Within PET-OMAD-S (machine-learned potential), CuHfScZn (No. 99) is found to have a lowest optical phonon at the zone centre (negative if imaginary) of 113.8 cm⁻¹.
Within r2SCAN meta-GGA, EuLaPt2Zn2 (P-3m1) is found to have a bulk modulus of 77 GPa.
Within HSE12s, AuGa<sub>2</sub>Mg<sub>4</sub>Pt<sub>3</sub> (No. 5) (+3% biaxial strain in the (001) plane) is found to have a calculated band gap of 0.00 eV.
Within DFT (PBEsol), MgCdSi2S6 (R3) is found to have a hole mass (harmonic mean over directions) of 0.659 m_e, a shear modulus (Hill average) of 35.34 GPa, a Young's modulus (Hill average) of 93.14 GPa, a highest zone-centre vibration of the computed cell of 455.8 cm⁻¹, an energy of mixing from MgSiS3 and CdSiS3 in the R-3 structure of 2.704 meV/atom and a Poisson's ratio (Hill average) of 0.318.